- H-terminated Si₀.₅Ge₀.₅(100)-(2×1) surface with one H per dimer atom, etch step (*Ge)2(*GeH)SiH + Cl2(g) → (*Ge)2SiHCl + *GeHCl (Cl2 breaking the Si-Ge dimer bond), initial Si site coordination: 1 H at 1.49 Å + 3 Ge at 2.38/2.39/2.44 Å, A_cell = 1.22 nm²: r2SCAN+rVV10 (remark: one random arrangement of the alloy) Si-Cl distance at the transition state (a bond that the reaction forms) 4.65 Å, Ge-Cl distance at the transition state (a bond that the reaction forms) 2.73 Å, Cl-Cl distance at the transition state (a bond that the reaction breaks) 2.26 Å, Si-Ge distance at the transition state (a bond that the reaction breaks) 2.72 Å, lower bound on the transition state's imaginary frequency 121 cm-1